Relaxed structures from a DFT study of the reaction SiH2Cl2 → SiH2Cl* + Cl* (dissociative adsorption) on bare monoclinic ZrO2(-111)

They can include metastable forms, forms that only their symmetry keeps from distorting, and reference structures, such as a clean host or a free molecule. Many lattices were held, and may come from another functional. Learned potentials proposed many of the starting structures, and made any amorphous part.

A slab (2 Cl, 2 H, 72 O, 1 Si and 36 Zr atoms), relaxed in r2SCAN+rVV10 with the first 36 atoms held:
113
Lattice="11.9703 0 0 -4.9808 11.1149 0 0 0 27.5" pbc="T T F"
O 8.003 3.232 6
O 2.352 6.937 6
O -3.298 10.642 6
O 10.682 0.442 6.446
O 5.031 4.147 6.446
O -0.619 7.852 6.446
O 4.436 0.532 6.537
O -1.214 4.237 6.537
O 5.106 7.942 6.537
O 8.232 0.659 6.926
Zr 9.528 2.347 6.899
O 2.582 4.364 6.926
Zr 3.877 6.052 6.899
O -3.069 8.069 6.926
Zr -1.773 9.757 6.899
O 1.8 2.027 7.142
O 8.12 5.732 7.142
O 2.47 9.437 7.142
Zr 3.832 2.599 7.155
Zr -1.819 6.304 7.155
Zr 4.501 10.009 7.155
Zr 6.307 0.128 7.431
Zr 0.589 0.353 7.428
Zr 0.657 3.833 7.431
Zr 6.909 4.058 7.428
Zr 6.976 7.538 7.431
Zr 1.258 7.763 7.428
O 5.876 2.143 7.948
O 0.226 5.848 7.948
O 6.546 9.553 7.948
O -0.562 2.257 8.149
O 5.758 5.962 8.149
O 0.108 9.667 8.149
O 8.593 3.098 8.498
O 2.943 6.803 8.498
O -2.708 10.508 8.498
O 3.778 2.976 9.141
O -1.863 6.685 9.125
O 4.445 10.368 9.143
O 6.695 0.218 9.509
O 1.053 3.926 9.516
O 7.355 7.628 9.507
O 0.249 0.308 9.74
O 6.56 4.002 9.739
O 0.909 7.714 9.736
Zr 5.535 2.069 10.043
Zr -0.091 5.778 10.06
Zr 6.205 9.482 10.055
O 4.242 0.471 10.175
O -1.397 4.172 10.152
O 4.921 7.883 10.222
Zr -0.272 2.299 10.285
Zr 6.043 5.995 10.282
Zr 0.392 9.704 10.283
Zr 8.633 3.606 10.502
Zr 2.961 7.31 10.541
Zr -2.684 11.025 10.521
O 9.749 1.721 10.618
O 4.101 5.44 10.628
O -1.552 9.134 10.64
Zr -2.853 7.536 10.732
Zr 8.455 0.118 10.766
Zr 2.792 3.858 10.783
O 8.105 5.595 11.043
O 1.793 1.902 11.079
O 2.437 9.307 11.062
O 7.305 1.965 11.3
O 1.671 5.708 11.306
O -4.011 9.391 11.297
O -1.173 6.565 11.638
O 4.556 2.926 11.664
O 5.24 10.363 11.68
O -0.221 2.873 12.286
O 6.113 6.486 12.316
O 0.443 10.32 12.295
O 8.934 3.66 12.632
O 3.311 7.441 12.746
O -2.407 11.05 12.662
O -3.197 7.472 12.847
O 8.142 0.02 12.887
O 2.462 3.799 12.892
O 0.784 7.647 13.211
Zr 7.827 5.508 13.323
Zr 2.016 9.254 13.341
Zr 1.464 1.891 13.362
Zr 7.698 2.064 13.359
Zr -3.651 9.472 13.37
Zr 2.07 5.837 13.485
O 0.219 0.207 13.582
Zr 4.552 3.289 13.638
O 6.589 3.853 13.621
Zr -1.148 7.044 13.605
Zr 5.237 10.815 13.666
O 5.8 1.52 13.94
Zr -1.152 3.61 13.89
O 0.135 5.314 13.89
Zr 5.212 7.117 13.949
O 6.346 8.972 13.91
Zr -0.545 10.985 13.903
O 4.102 5.283 14.133
O 9.595 1.709 14.211
O -2.312 5.456 14.341
O -1.779 9.085 14.255
O 3.323 1.744 14.352
O 3.87 9.325 14.66
O 0.351 2.684 14.79
O 6.765 6.323 14.808
O 0.94 10.011 14.802
Cl 2.259 6.95 15.803
Si 4.084 9.208 16.28
H 4.896 8.008 16.587
Cl 5.438 10.799 16.588
H 2.941 9.488 17.149

A slab (2 Cl, 2 H, 72 O, 1 Si and 36 Zr atoms), relaxed in r2SCAN+rVV10 with the first 36 atoms held:
113
Lattice="11.9703 0 0 -4.9808 11.1149 0 0 0 27.5" pbc="T T F"
O 8.003 3.232 6
O 2.352 6.937 6
O -3.298 10.642 6
O 10.682 0.442 6.446
O 5.032 4.147 6.446
O -0.619 7.852 6.446
O 4.436 0.532 6.537
O -1.214 4.237 6.537
O 5.106 7.942 6.537
O 8.232 0.659 6.926
Zr 9.528 2.347 6.899
O 2.582 4.364 6.926
Zr 3.877 6.052 6.899
O -3.069 8.069 6.926
Zr -1.773 9.757 6.899
O 1.8 2.027 7.142
O 8.12 5.732 7.142
O 2.47 9.437 7.142
Zr 3.832 2.599 7.155
Zr -1.819 6.304 7.155
Zr 4.501 10.009 7.155
Zr 6.307 0.128 7.431
Zr 0.589 0.353 7.428
Zr 0.657 3.833 7.431
Zr 6.909 4.058 7.428
Zr 6.976 7.538 7.431
Zr 1.258 7.762 7.428
O 5.876 2.143 7.948
O 0.226 5.848 7.948
O 6.546 9.553 7.948
O -0.562 2.257 8.149
O 5.758 5.962 8.149
O 0.108 9.667 8.149
O 8.593 3.098 8.498
O 2.943 6.803 8.498
O -2.708 10.508 8.498
O 3.765 2.921 9.135
O -1.881 6.653 9.139
O 4.442 10.359 9.141
O 6.688 0.208 9.525
O 1.036 3.919 9.507
O 7.363 7.624 9.517
O 0.242 0.296 9.737
O 6.562 4.003 9.729
O 0.916 7.727 9.74
Zr -0.116 5.776 10.047
Zr 6.213 9.479 10.05
Zr 5.55 2.068 10.055
O -1.401 4.176 10.218
O 4.931 7.879 10.218
O 4.266 0.463 10.292
Zr -0.273 2.289 10.286
Zr 6.043 5.989 10.289
Zr 0.381 9.708 10.354
Zr 8.611 3.594 10.527
Zr 2.968 7.3 10.488
Zr -2.686 11.004 10.522
O 9.744 1.718 10.594
O 4.075 5.436 10.56
O -1.577 9.131 10.586
Zr 2.791 3.839 10.742
Zr 8.453 0.144 10.763
Zr -2.858 7.527 10.767
O 1.782 1.879 11.07
O 8.097 5.577 11.071
O 2.462 9.299 11.085
O 7.301 1.975 11.309
O 1.643 5.702 11.284
O -3.997 9.392 11.318
O 4.583 3.019 11.624
O -1.075 6.671 11.66
O 5.231 10.351 11.661
O -0.253 2.802 12.299
O 6.04 6.428 12.326
O 0.4 10.03 12.434
O 3.239 7.355 12.631
O 8.871 3.61 12.68
O -2.37 11.045 12.707
O 2.454 3.782 12.819
O -3.235 7.413 12.847
O 8.103 0.024 12.867
Zr 2.167 9.161 13.257
Zr 1.409 1.85 13.367
Zr 7.671 2.027 13.443
Zr 7.753 5.507 13.39
Zr 2.027 5.767 13.379
Zr -3.603 9.437 13.401
O 0.231 0.147 13.607
Zr 4.512 3.32 13.604
Zr -1.137 6.985 13.646
Zr 5.203 10.7 13.641
O 5.678 1.451 13.684
O 6.549 3.816 13.755
O 0.115 5.219 13.844
O 0.941 7.578 13.8
Zr -1.197 3.538 13.904
Zr 5.147 7.229 13.927
O 6.443 8.924 13.901
Zr -0.662 11.03 14.001
O -1.691 8.949 14.13
O 9.626 1.615 14.205
O 3.295 1.847 14.26
O 3.899 5.383 14.262
O 3.984 9.126 14.335
O -2.338 5.432 14.358
O 0.328 2.661 14.802
O 6.664 6.352 14.82
O 1.248 10.176 14.977
Cl 7.245 1.593 16.332
Cl -1.526 10.919 16.324
Si 1.864 10.626 16.406
H 3.191 10.03 16.634
H 0.974 10.464 17.56

A slab (2 Cl, 2 H, 72 O, 1 Si and 36 Zr atoms), relaxed in r2SCAN+rVV10 with the first 36 atoms held:
113
Lattice="11.9703 0 0 -4.9808 11.1149 0 0 0 27.5" pbc="T T F"
O 8.003 3.232 6
O 2.352 6.937 6
O -3.298 10.642 6
O 10.682 0.442 6.446
O 5.031 4.147 6.446
O -0.619 7.852 6.446
O 4.436 0.532 6.537
O -1.214 4.237 6.537
O 5.106 7.942 6.537
O 8.232 0.659 6.926
Zr 9.528 2.347 6.899
O 2.582 4.364 6.926
Zr 3.877 6.052 6.899
O -3.069 8.069 6.926
Zr -1.773 9.757 6.899
O 1.8 2.027 7.142
O 8.12 5.732 7.142
O 2.47 9.437 7.142
Zr 3.832 2.599 7.155
Zr -1.819 6.304 7.155
Zr 4.501 10.009 7.155
Zr 6.307 0.128 7.431
Zr 0.589 0.353 7.428
Zr 0.657 3.833 7.431
Zr 6.909 4.058 7.428
Zr 6.976 7.538 7.431
Zr 1.258 7.763 7.428
O 5.876 2.143 7.948
O 0.226 5.848 7.948
O 6.546 9.553 7.948
O -0.562 2.257 8.149
O 5.758 5.962 8.149
O 0.108 9.667 8.149
O 8.593 3.098 8.498
O 2.943 6.803 8.498
O -2.708 10.508 8.498
O 3.766 2.928 9.134
O -1.879 6.654 9.144
O 4.444 10.366 9.145
O 6.69 0.205 9.524
O 1.034 3.918 9.504
O 7.364 7.625 9.517
O 0.243 0.297 9.737
O 6.564 4.007 9.735
O 0.917 7.718 9.741
Zr 5.551 2.067 10.059
Zr -0.117 5.773 10.052
Zr 6.206 9.484 10.06
O -1.401 4.179 10.226
O 4.925 7.882 10.212
O 4.266 0.464 10.282
Zr -0.273 2.29 10.288
Zr 6.045 5.994 10.288
Zr 0.386 9.701 10.325
Zr 8.61 3.595 10.526
Zr 2.971 7.291 10.488
Zr -2.689 11.005 10.518
O 9.748 1.723 10.594
O 4.08 5.433 10.566
O -1.58 9.131 10.571
Zr 2.791 3.832 10.744
Zr 8.46 0.145 10.775
Zr -2.854 7.534 10.769
O 1.777 1.883 11.069
O 8.104 5.588 11.08
O 2.475 9.295 11.076
O 7.313 1.979 11.295
O 1.637 5.674 11.291
O -4.005 9.388 11.317
O 4.558 3.011 11.621
O -1.065 6.681 11.678
O 5.24 10.365 11.687
O -0.257 2.8 12.308
O 6.063 6.48 12.315
O 0.384 9.999 12.388
O 3.222 7.315 12.618
O 8.87 3.618 12.684
O -2.383 11.041 12.68
O 2.458 3.752 12.845
O 8.095 0.029 12.879
O -3.183 7.45 12.872
Zr 2.181 9.143 13.247
Zr 1.404 1.845 13.378
Zr 7.662 2.046 13.444
Zr 7.753 5.516 13.379
Zr 2.021 5.751 13.383
Zr -3.625 9.452 13.408
O 5.654 1.433 13.527
O 0.224 0.154 13.65
Zr 4.495 3.276 13.612
O 6.514 3.834 13.666
Zr -1.131 7 13.668
Zr 5.178 10.699 13.689
O 0.929 7.571 13.787
Zr -1.207 3.536 13.91
O 0.096 5.233 13.853
Zr 5.14 7.212 13.924
O 6.452 8.93 13.945
Zr -0.612 11 13.912
O 9.609 1.638 14.211
O 4.001 9.067 14.245
O 3.283 1.769 14.339
O 3.901 5.368 14.253
O -1.735 9.066 14.307
O -2.337 5.447 14.354
O 0.333 2.673 14.807
O 6.67 6.337 14.812
O 1.228 10.121 14.881
H 4.764 0.375 15.885
Cl 6.863 1.959 16.191
Si 1.294 10.962 16.292
Cl 3.335 10.442 16.842
H 0.742 10.513 17.582

A slab (2 Cl, 2 H, 72 O, 1 Si and 36 Zr atoms), relaxed in r2SCAN+rVV10 with the first 36 atoms held:
113
Lattice="11.9703 0 0 -4.9808 11.1149 0 0 0 27.5" pbc="T T F"
O 8.003 3.232 6
O 2.352 6.937 6
O -3.298 10.642 6
O 10.682 0.442 6.446
O 5.031 4.147 6.446
O -0.619 7.852 6.446
O 4.436 0.532 6.537
O -1.214 4.237 6.537
O 5.106 7.942 6.537
O 8.232 0.659 6.926
Zr 9.528 2.347 6.899
O 2.582 4.364 6.926
Zr 3.877 6.052 6.899
O -3.069 8.069 6.926
Zr -1.773 9.757 6.899
O 1.8 2.027 7.142
O 8.12 5.732 7.142
O 2.47 9.437 7.142
Zr 3.832 2.599 7.155
Zr -1.819 6.304 7.155
Zr 4.501 10.009 7.155
Zr 6.307 0.128 7.431
Zr 0.589 0.353 7.428
Zr 0.657 3.833 7.431
Zr 6.909 4.058 7.428
Zr 6.976 7.538 7.431
Zr 1.258 7.763 7.428
O 5.876 2.143 7.948
O 0.226 5.848 7.948
O 6.546 9.553 7.948
O -0.562 2.257 8.149
O 5.758 5.962 8.149
O 0.108 9.667 8.149
O 8.593 3.098 8.498
O 2.943 6.803 8.498
O -2.708 10.508 8.498
O 3.78 2.956 9.137
O -1.876 6.68 9.145
O 4.447 10.376 9.131
O 6.693 0.213 9.514
O 1.043 3.926 9.51
O 7.374 7.624 9.517
O 0.234 0.301 9.739
O 6.572 4.016 9.738
O 0.916 7.726 9.738
Zr 5.545 2.07 10.047
Zr -0.121 5.788 10.052
Zr 6.228 9.474 10.059
O 4.252 0.474 10.221
O -1.403 4.178 10.177
O 4.926 7.874 10.167
Zr -0.266 2.298 10.297
Zr 6.051 6.003 10.292
Zr 0.378 9.719 10.312
Zr 8.624 3.621 10.521
Zr 2.981 7.299 10.485
Zr -2.704 11.012 10.518
O 9.756 1.723 10.64
O 4.096 5.429 10.607
O -1.553 9.143 10.613
Zr 8.461 0.141 10.734
Zr 2.791 3.828 10.751
Zr -2.852 7.553 10.799
O 1.787 1.894 11.055
O 8.106 5.605 11.09
O 2.444 9.297 11.076
O 7.302 1.984 11.294
O 1.659 5.697 11.281
O -3.992 9.393 11.308
O 5.159 10.273 11.645
O 4.585 2.956 11.661
O -1.094 6.64 11.68
O -0.206 2.911 12.291
O 6.081 6.534 12.314
O 0.468 10.256 12.373
O 3.299 7.382 12.624
O 8.916 3.647 12.655
O -2.355 11.077 12.654
O 2.471 3.773 12.843
O 8.114 0.046 12.853
O -3.207 7.483 12.912
Zr 2.206 9.19 13.231
O 0.141 0.222 13.266
Zr 1.415 1.85 13.392
Zr 7.685 2.059 13.374
Zr 7.785 5.56 13.382
Zr 2.055 5.773 13.354
Zr -3.596 9.516 13.482
Zr 4.542 3.345 13.629
O 0.959 7.605 13.571
Zr 5.189 10.746 13.612
O 6.565 3.869 13.664
Zr -1.099 7.017 13.68
Zr -1.181 3.584 13.893
O 0.166 5.248 13.914
Zr 5.169 7.278 13.922
O 6.432 9.009 13.945
Zr -0.649 11.02 13.879
O 5.795 1.484 13.95
O -1.53 9.021 14.015
O 9.559 1.658 14.249
O 3.929 5.394 14.247
O 3.36 1.824 14.269
O -2.32 5.442 14.359
O 3.947 9.16 14.358
O 0.301 2.627 14.805
O 6.674 6.378 14.814
O 0.978 9.963 14.997
Cl -3.048 10.751 15.692
Cl -0.211 7.474 16.489
Si 0.828 9.309 16.47
H 2.144 8.967 17.04
H 0.023 10.184 17.343

A slab (2 Cl, 2 H, 72 O, 1 Si and 36 Zr atoms), relaxed in r2SCAN+rVV10 with the first 36 atoms held:
113
Lattice="11.9703 0 0 -4.9808 11.1149 0 0 0 27.5" pbc="T T F"
O 8.003 3.232 6
O 2.352 6.937 6
O -3.298 10.642 6
O 10.682 0.442 6.446
O 5.031 4.147 6.446
O -0.619 7.852 6.446
O 4.436 0.532 6.537
O -1.214 4.237 6.537
O 5.106 7.942 6.537
O 8.232 0.659 6.926
Zr 9.528 2.347 6.899
O 2.582 4.364 6.926
Zr 3.877 6.052 6.899
O -3.069 8.069 6.926
Zr -1.773 9.757 6.899
O 1.8 2.027 7.142
O 8.12 5.732 7.142
O 2.47 9.437 7.142
Zr 3.832 2.599 7.155
Zr -1.819 6.304 7.155
Zr 4.501 10.009 7.155
Zr 6.307 0.128 7.431
Zr 0.589 0.353 7.428
Zr 0.657 3.833 7.431
Zr 6.909 4.058 7.428
Zr 6.976 7.538 7.431
Zr 1.258 7.763 7.428
O 5.876 2.143 7.948
O 0.226 5.848 7.948
O 6.546 9.553 7.948
O -0.562 2.257 8.149
O 5.758 5.962 8.149
O 0.108 9.667 8.149
O 8.593 3.098 8.498
O 2.943 6.803 8.498
O -2.708 10.508 8.498
O 3.777 2.951 9.139
O -1.876 6.673 9.143
O 4.444 10.378 9.132
O 6.693 0.213 9.517
O 1.044 3.926 9.509
O 7.369 7.621 9.515
O 0.235 0.301 9.738
O 6.572 4.014 9.738
O 0.918 7.724 9.737
Zr -0.115 5.78 10.045
Zr 5.546 2.07 10.051
Zr 6.225 9.476 10.057
O 4.258 0.471 10.24
O -1.404 4.179 10.184
O 4.926 7.873 10.176
Zr -0.265 2.296 10.299
Zr 6.047 6 10.292
Zr 0.38 9.715 10.315
Zr 8.62 3.616 10.525
Zr 2.978 7.299 10.486
Zr -2.704 11.007 10.519
O 9.757 1.724 10.64
O 4.089 5.432 10.599
O -1.557 9.138 10.598
Zr 8.457 0.143 10.744
Zr 2.79 3.828 10.758
Zr -2.86 7.556 10.787
O 1.795 1.888 11.061
O 8.106 5.605 11.089
O 2.446 9.297 11.082
O 7.303 1.984 11.309
O 1.654 5.699 11.294
O -3.995 9.39 11.302
O 4.588 2.979 11.65
O 5.156 10.274 11.642
O -1.079 6.656 11.666
O -0.188 2.925 12.282
O 6.072 6.51 12.322
O 0.442 10.179 12.383
O 3.283 7.379 12.628
O 8.895 3.652 12.662
O -2.342 11.046 12.654
O 8.11 0.045 12.868
O 2.479 3.772 12.853
O -3.2 7.484 12.896
O 0.154 0.215 13.243
Zr 2.208 9.181 13.247
Zr 1.419 1.842 13.401
Zr 7.691 2.054 13.408
Zr 7.782 5.552 13.384
Zr 2.064 5.774 13.374
Zr -3.595 9.503 13.488
Zr 4.542 3.325 13.624
Zr -1.093 7.008 13.64
Zr 5.2 10.748 13.604
O 6.572 3.857 13.72
O 0.971 7.604 13.709
O 5.748 1.479 13.833
Zr -1.176 3.577 13.879
O 0.168 5.255 13.927
Zr 5.169 7.271 13.931
O 6.438 9.003 13.935
Zr -0.654 10.998 13.882
O -1.522 8.987 14.091
O 9.647 1.669 14.16
O 3.354 1.812 14.283
O 3.932 5.402 14.26
O -2.313 5.453 14.348
O 3.958 9.158 14.365
O 0.31 2.634 14.803
O 6.684 6.389 14.817
O 1.086 10.1 14.965
Cl -3.097 10.765 15.683
Cl 7.748 1.036 16.449
Si 1.486 10.506 16.475
H 2.219 9.444 17.186
H 0.278 10.956 17.201

A slab (2 Cl, 2 H, 72 O, 1 Si and 36 Zr atoms), relaxed in r2SCAN+rVV10 with the first 36 atoms held:
113
Lattice="11.9703 0 0 -4.9808 11.1149 0 0 0 27.5" pbc="T T F"
O 8.003 3.232 6
O 2.352 6.937 6
O -3.298 10.642 6
O 10.682 0.442 6.446
O 5.031 4.147 6.446
O -0.619 7.852 6.446
O 4.436 0.532 6.537
O -1.214 4.237 6.537
O 5.106 7.942 6.537
O 8.232 0.659 6.926
Zr 9.528 2.347 6.899
O 2.582 4.364 6.926
Zr 3.877 6.052 6.899
O -3.069 8.069 6.926
Zr -1.773 9.757 6.899
O 1.8 2.027 7.142
O 8.12 5.732 7.142
O 2.47 9.437 7.142
Zr 3.832 2.599 7.155
Zr -1.819 6.304 7.155
Zr 4.501 10.009 7.155
Zr 6.307 0.128 7.431
Zr 0.589 0.353 7.428
Zr 0.657 3.833 7.431
Zr 6.909 4.058 7.428
Zr 6.976 7.538 7.431
Zr 1.258 7.763 7.428
O 5.876 2.143 7.948
O 0.226 5.848 7.948
O 6.546 9.553 7.948
O -0.562 2.257 8.149
O 5.758 5.962 8.149
O 0.108 9.667 8.149
O 8.593 3.098 8.498
O 2.943 6.803 8.498
O -2.708 10.508 8.498
O 3.777 2.959 9.141
O -1.875 6.68 9.139
O 4.45 10.383 9.127
O 6.69 0.216 9.512
O 1.049 3.924 9.512
O 7.369 7.624 9.514
O 0.238 0.306 9.74
O 6.571 4.02 9.737
O 0.915 7.722 9.739
Zr 5.539 2.073 10.047
Zr -0.113 5.782 10.045
Zr 6.228 9.476 10.058
O 4.251 0.472 10.219
O -1.402 4.179 10.165
O 4.922 7.875 10.166
Zr -0.263 2.299 10.303
Zr 6.045 6.005 10.293
Zr 0.379 9.719 10.308
Zr 8.624 3.628 10.519
Zr 2.978 7.294 10.488
Zr -2.703 11.011 10.524
O 9.759 1.728 10.644
O 4.093 5.428 10.609
O -1.548 9.138 10.615
Zr 8.462 0.15 10.726
Zr 2.789 3.828 10.768
Zr -2.86 7.558 10.782
O 1.791 1.891 11.075
O 8.104 5.612 11.087
O 2.445 9.3 11.063
O 7.301 1.991 11.287
O 1.656 5.693 11.298
O -3.993 9.395 11.301
O 5.156 10.274 11.638
O 4.583 2.959 11.665
O -1.106 6.624 11.657
O -0.198 2.936 12.292
O 6.083 6.546 12.315
O 0.462 10.258 12.374
O 8.919 3.654 12.649
O 3.301 7.38 12.631
O -2.33 11.045 12.664
O 8.119 0.056 12.839
O 2.471 3.779 12.865
O -3.19 7.502 12.898
O 0.148 0.229 13.232
Zr 2.218 9.193 13.211
Zr 1.423 1.845 13.406
Zr 7.687 2.065 13.368
Zr 7.786 5.566 13.375
Zr 2.057 5.784 13.384
O 0.933 7.62 13.513
Zr -3.591 9.516 13.493
Zr 4.545 3.34 13.635
Zr -1.097 7.018 13.627
Zr 5.196 10.757 13.602
O 6.569 3.878 13.656
Zr -1.179 3.589 13.894
Zr 5.171 7.282 13.929
O 6.441 9.021 13.94
Zr -0.626 10.996 13.901
O 5.799 1.497 13.959
O 0.171 5.274 13.969
O -1.508 9 14.112
O 9.564 1.67 14.244
O 3.948 5.394 14.245
O 3.37 1.805 14.268
O -2.316 5.455 14.344
O 3.965 9.177 14.339
O 0.3 2.629 14.807
O 6.689 6.392 14.811
O 1.112 10.019 14.956
Cl -3.119 10.785 15.682
Si 1.5 9.625 16.481
Cl 1.933 7.592 16.62
H 2.718 10.328 16.927
H 0.352 9.858 17.38

A slab (2 Cl, 2 H, 72 O, 1 Si and 36 Zr atoms), relaxed in r2SCAN+rVV10 with the first 36 atoms held:
113
Lattice="11.9703 0 0 -4.9808 11.1149 0 0 0 27.5" pbc="T T F"
O 8.003 3.232 6
O 2.352 6.937 6
O -3.298 10.642 6
O 10.682 0.442 6.446
O 5.032 4.147 6.446
O -0.619 7.852 6.446
O 4.436 0.532 6.537
O -1.214 4.237 6.537
O 5.106 7.942 6.537
O 8.232 0.659 6.926
Zr 9.528 2.347 6.899
O 2.582 4.364 6.926
Zr 3.877 6.052 6.899
O -3.069 8.069 6.926
Zr -1.773 9.757 6.899
O 1.8 2.027 7.142
O 8.12 5.732 7.142
O 2.47 9.437 7.142
Zr 3.832 2.599 7.155
Zr -1.819 6.304 7.155
Zr 4.501 10.009 7.155
Zr 6.307 0.128 7.431
Zr 0.589 0.353 7.428
Zr 0.657 3.833 7.431
Zr 6.909 4.058 7.428
Zr 6.976 7.538 7.431
Zr 1.258 7.762 7.428
O 5.876 2.143 7.948
O 0.226 5.848 7.948
O 6.546 9.553 7.948
O -0.562 2.257 8.149
O 5.758 5.962 8.149
O 0.108 9.667 8.149
O 8.593 3.098 8.498
O 2.943 6.803 8.498
O -2.708 10.508 8.498
O 3.779 2.954 9.137
O -1.878 6.676 9.145
O 4.447 10.374 9.132
O 6.692 0.212 9.514
O 1.043 3.928 9.509
O 7.373 7.624 9.519
O 0.234 0.3 9.74
O 6.57 4.015 9.737
O 0.916 7.726 9.738
Zr 5.544 2.07 10.048
Zr -0.122 5.787 10.053
Zr 6.228 9.474 10.058
O 4.253 0.473 10.225
O -1.403 4.178 10.181
O 4.926 7.874 10.172
Zr -0.267 2.298 10.296
Zr 6.05 6.002 10.292
Zr 0.376 9.718 10.315
Zr 8.622 3.619 10.521
Zr 2.979 7.297 10.485
Zr -2.704 11.012 10.519
O 9.754 1.721 10.635
O 4.093 5.429 10.603
O -1.555 9.143 10.607
Zr 8.46 0.141 10.735
Zr 2.791 3.829 10.752
Zr -2.851 7.552 10.802
O 1.785 1.896 11.053
O 8.104 5.603 11.089
O 2.444 9.294 11.078
O 7.301 1.983 11.293
O 1.656 5.699 11.286
O -3.992 9.393 11.311
O 5.165 10.279 11.647
O 4.584 2.958 11.66
O -1.089 6.645 11.68
O -0.212 2.896 12.293
O 6.073 6.524 12.316
O 0.468 10.24 12.379
O 3.287 7.381 12.626
O 8.912 3.643 12.655
O -2.358 11.086 12.654
O 2.47 3.772 12.843
O 8.111 0.044 12.852
O -3.219 7.471 12.91
Zr 2.201 9.187 13.229
O 0.148 0.215 13.296
Zr 1.416 1.851 13.389
Zr 7.683 2.054 13.375
Zr 7.782 5.554 13.383
Zr 2.054 5.771 13.362
Zr -3.594 9.512 13.477
Zr 4.54 3.341 13.63
O 0.967 7.598 13.641
Zr 5.19 10.744 13.615
O 6.564 3.862 13.672
Zr -1.105 7.007 13.684
O 5.791 1.474 13.941
Zr -1.185 3.575 13.896
O 0.16 5.238 13.903
Zr 5.169 7.276 13.924
O 6.433 9.003 13.95
Zr -0.654 11.015 13.891
O -1.532 9.014 13.96
O 3.927 5.391 14.25
O 9.557 1.655 14.253
O 3.357 1.826 14.275
O -2.326 5.433 14.361
O 3.947 9.166 14.351
O 0.302 2.624 14.806
O 6.669 6.374 14.815
O 0.948 9.955 15.02
Cl -2.976 10.72 15.7
Si 0.956 9.089 16.389
Cl -0.478 7.545 16.488
H 2.238 8.371 16.535
H 0.623 9.926 17.556
